Calculations on a single gas-phase pair of neutral Co and Ni atoms (lowest electronic state found, relative to the separate atoms) with scalar-relativistic MP2 (remark: not checked against measurements) yield a pair potential V(r) at r = 0.25 Å of 8062.3 eV, a pair potential V(r) at r = 0.3 Å of 5212.6 eV, a pair potential V(r) at r = 0.35 Å of 3557.2 eV, a pair potential V(r) at r = 0.4 Å of 2477.4 eV, a pair potential V(r) at r = 0.45 Å of 1692.6 eV and a pair potential V(r) at r = 0.5 Å of 1177.5 eV. With scalar-relativistic CCSD(T), we obtain for a single gas-phase pair of neutral Te and Hf atoms (lowest electronic state found, relative to the separate atoms) (remark: not checked against measurements; lacks spin-orbit coupling, which matters here) a pair potential V(r) at r = 1.1 Å of 190.8 eV, a pair potential V(r) at r = 1.2 Å of 126.2 eV, a pair potential V(r) at r = 1.3 Å of 83.77 eV, a pair potential V(r) at r = 1.4 Å of 56.05 eV, a pair potential V(r) at r = 1.5 Å of 37.82 eV and a pair potential V(r) at r = 1.6 Å of 24.73 eV. With scalar-relativistic MP2, we obtain for a single gas-phase pair of neutral C and Ba atoms (lowest electronic state found, relative to the separate atoms) (remark: not checked against measurements) a pair potential V(r) at r = 0.45 Å of 943.9 eV, a pair potential V(r) at r = 0.5 Å of 701.8 eV, a pair potential V(r) at r = 0.6 Å of 404.2 eV, a pair potential V(r) at r = 0.7 Å of 246.9 eV, a pair potential V(r) at r = 0.8 Å of 157.2 eV and a pair potential V(r) at r = 0.9 Å of 101.0 eV. Calculations on a single gas-phase pair of neutral K and In atoms (lowest electronic state found, relative to the separate atoms) with scalar-relativistic PBE0 (remark: not checked against measurements) yield a pair potential V(r) at r = 0.25 Å of 9681.6 eV, a pair potential V(r) at r = 0.3 Å of 6451.7 eV, a pair potential V(r) at r = 0.35 Å of 4353.3 eV, a pair potential V(r) at r = 0.4 Å of 3056.0 eV, a pair potential V(r) at r = 0.45 Å of 2217.9 eV and a pair potential V(r) at r = 0.5 Å of 1654.1 eV.